Task: estimate the DFT-r2SCAN result for Li₂NpN₂ in P3̄m1, no. 164.
Answer: average Bader volume of Li 3.2 Å3, average Bader volume of Np 17.1 Å3 and average Bader volume of N 17.5 Å3

Q: What does DFT-r2SCAN give for Ag3Zn2Ga6 in R-3m?
A: The unscreened plasma frequency is 7.56 eV, the rms Fermi velocity ⟨v_F²⟩^(1/2) is 10.9 ×10⁵ m/s, the ρ·λ is 9.97 ×10⁻¹⁶ Ω m², the ω_p,min is 5.70 eV, the maximum plasma energy ħω_p is 8.34 eV and the resistivity–mean free path product along the best axis is 8.39 ×10⁻¹⁶ Ω m².

Q: What does r2SCAN+rVV10 give for TaSeS in R3m, no. 160?
A: The interband contribution to ε_2 at 0.5 eV is 0.00, the interband contribution to ε_2 at 0.75 eV is 0.55, the interband contribution to ε_2 at 1 eV is 2.2, the interband contribution to ε_2 at 1.25 eV is 1.1, the interband contribution to ε_2 at 1.5 eV is 4.6 and the interband contribution to ε_2 at 2 eV is 3.9.

Q: What does DFT-r2SCAN give for ScMg3Co8 in P3m1?
A: The logarithmic derivative of the magnetic moment with respect to volume is 0.66 and the incompressibility K is 131 GPa.